PBEsol gives the (001) surface of Co4Ge6Hf [I-42m] (12.8 Å film) a surface energy of 1.43 J/m².
r2SCAN predicts that the (100) surface of Hg2As3Br [C2/c] (8.0 Å film) has a surface energy of 0.31 J/m².
r2SCAN gives the (11-20) surface of NiSiTa [R-3m] (5.8 Å film) a surface energy of 2.25 J/m².
HSE06 predicts that the (11-20) surface of C2SbSiTi4 [P-6m2] (7.8 Å film) (remark: doubtful: it includes the strain energy of another functional's geometry) has a surface energy of 1.96 J/m².
r2SCAN+rVV10 gives the (110) surface of fergusonite O4TaY [C2/c] (9.5 Å film) a surface energy of 1.45 J/m².
optB86b-vdW predicts that the (110) surface of CoHfRhSc [F-43m] (4.5 Å film) (remark: doubtful: it includes the strain energy of another functional's geometry) has a surface energy of 1.81 J/m².
r2SCAN predicts that the (11-20) surface of Zr4RuAlC2 [P-6m2] (4.9 Å film) has a surface energy of 2.16 J/m².
PET-OMat-S (machine-learned potential) predicts that the (110) surface of CsKAgSb [Ama2] (7.7 Å film) has a surface energy of 0.31 J/m².